First-principles data

Compound, Symmetry, System, Functional, Mean distance to the nearest neighbour [Å], Distance between the film's outermost nuclei [Å], Shortest distance between two atoms [Å]
OsMo(11-20), #187, d_slab = 8.3 Å, PBEsol, 2.568, 6.723, 2.531